With DFT (r2SCAN), we obtain for eta-Ni2W4C a first moment of the normalized tungsten partial phonon density of states of 144 cm⁻¹, a first moment of the normalized nickel partial phonon density of states of 227 cm⁻¹ and a first moment of the normalized carbon partial phonon density of states of 649 cm⁻¹.